Computed values

fluorite-type NbH₂ by PBEsol, fully quasi-harmonic => full-QHA αV/3 at 300 K (PBEsol) 5.0 10⁻⁶/K
URu₃B (Pm3̄m, no. 221) by r²SCAN => inverse absorption coefficient α⁻¹ at 30.4 nm from time-dependent density functional theory 14.8 nm, inverse absorption coefficient α⁻¹ at 58.4 nm from time-dependent density functional theory 5.9 nm, TDDFT reflectance at 30.4 nm 2.08 %, TDDFT reflectance at 58.4 nm 18.9 %
scheelite CeGeO₄ by r2SCAN+rVV10 => average volume per atom 12.0 Å^3/atom
HfTaB₃ (Cmcm, no. 63) by GGA-PBEsol => magnetization M 0.00 Bohr magnetons per atom
AgMgF3 (R-3) by HSE => calculated smallest direct gap 3.99 eV
K₄HCl₂ (R3̄m, no. 166) by r2SCAN+rVV10 => minimum plasma frequency over polarization directions 0.01 eV, flat-surface absorptance averaged over the solar spectrum 71 %, localised surface plasmon Q factor (−ε1/ε2) for 633 nm light 0.00, spectral reflectance at 633 nm 8 %
HfSnS₃ (Pnma, no. 62) by HSE => calculated smallest direct gap 1.90 eV, theoretical density 5.17 g/cc; vs measured: density = 5.578 g/cm³ (orthorhombic, calculated from X-ray cell)
Cs₆W₂MoO₁₂ (C2/c, no. 15) by r²SCAN => electronic dielectric constant 2.79, frequency of the softest optical mode at the Brillouin-zone center 10 cm-1, highest Γ-point phonon frequency including LO–TO splitting 928 cm-1
CsK₂Au₂ (I4/mmm, no. 139) by GGA-PBEsol => average volume per atom 37.4 Å^3/atom
Bi₂BrCl₅ (C2, no. 5) by r2SCAN+rVV10 => average volume per atom 29.5 Å^3/atom
Na₆Nb₃SbO₄(PO₄)₆ (P1, no. 1) by at 0 K, r2SCAN => largest component of the clamped Pockels tensor 18.62 pm/V, maximum clamped electro-optic figure of merit n³r 115.9 pm/V, maximum ratio of clamped n³r to the dielectric constant in the field direction 6.57 pm/V
BaPb2BrF5 (P4/mmm) by r2SCAN+rVV10 => average volume per atom 18.5 Å^3/atom
InSiHS (P2₁/m, no. 11) by a fit to the RPA's screening (on r2SCAN's bands) => screening parameter 1.17 Å⁻¹
CsBa2LuS4 (Cmmm) by r2SCAN+rVV10 => static dielectric constant 12.7
LaAl₃Br₁₂ (P3₁21, no. 152) by r2SCAN+rVV10 => calculated bandgap 3.33 eV
Ca₃C₃Cl₂ (Cmcm, no. 63) by r²SCAN => theoretical density 2.55 g/cc, E_compound − E_competing phases -48 meV atom⁻¹, atomisation energy per atom 5.21 eV atom⁻¹
Mg3Ir2H4 (Cmmm) by GGA-PBEsol => theoretical density 7.94 g/cc, D(EF) 0.08 per eV per atom
orthorhombic perovskite BiInO₃ (Pna2₁, no. 33) by HSE => calculated bandgap 4.23 eV
RbBiTi₂O₆ (P4mm, no. 99) by GGA-PBEsol => theoretical density 6.32 g/cc
RbYO₂ (R3̄m, no. 166) by r2SCAN+rVV10 => magnetization M 0.00 Bohr magnetons per atom
KAgO (Ibam, no. 72) by r2SCAN+rVV10 => theoretical density 4.64 g/cc, E_compound − E_competing phases 49 meV atom⁻¹, atomisation energy per atom 3.15 eV atom⁻¹; vs measured: KAgO (tetragonal, I-4): density = 4.04 g/cm³ (X-ray density)
LaRuPO (P4/nmm) by r²SCAN => calculated bandgap 0.00 eV; vs measured: band gap = 0 eV (ZrCuSiAs type, a metal, no gap)
Na2O2 (Cmce) by HSE => calculated bandgap 4.51 eV
hexagonal antiperovskite Ba₃SbN by r²SCAN => magnetization M 0.00 Bohr magnetons per atom
La₄AlSe₃ (Pm3̄m, no. 221) by a learned potential, at 300 K with vibrations, on a structure that the potential relaxed and DFT didn't => volume at 300 K from a machine-learned potential including vibrational effects 28.71 Å^3/atom
ZrGa₂ (Imma, no. 74) by r²SCAN => calculated bandgap 0.00 eV
Mg₂Pt (I4/mcm, no. 140) by r²SCAN => theoretical density 7.21 g/cc, E_compound − E_competing phases -18 meV atom⁻¹, atomisation energy per atom 3.77 eV atom⁻¹, D(EF) 0.23 per eV per atom
Pt2CuB (Cmcm) by anisotropic Eliashberg theory in r2SCAN => r2SCAN superconducting critical temperature from the anisotropic Eliashberg equations 0.0 K
Ba₃Si₂S (Cmmm, no. 65) by r²SCAN => average volume per atom 33.2 Å^3/atom
SbBr₃ (R3̄, no. 148) by r2SCAN+rVV10 => calculated smallest direct gap 2.87 eV
Mg₃Si₆P₈ (P4₃32, no. 212) by r2SCAN, of the electrons alone, at long wavelengths => birefringence δ 0.000, refractive index 2.864
La₃ScBi₂Sb₃ (P6₃/mcm, no. 193) by r2SCAN+rVV10 => average volume per atom 29.3 Å^3/atom